Simulation summary

r2SCAN gives WMo2B2 (061) (space group Cmmm) a workfunction of 4.8 eV. r2SCAN predicts that Mo4Si (space group R-3c) has a theoretical band-gap energy of 0.0 eV. r2SCAN+rVV10 gives Sn3Bi2 (space group R-3m) a volume per atom of 31 Å3/atom. r2SCAN gives Rh2Nb4O15 (space group C2/c) a bulk elastic modulus of 127 GPa.